We ran DFT-PBEsol on InBiO2 [R-3m] and found that its formation energy is -1.26 eV/atom.

When Al(Ta)[0] in rhombohedral Ta2CoAl3 [R-3m] (24-atom cell, μ_i = μ_i(pure element)) is calculated with DFT (r2SCAN), the formation energy is 1.02 eV.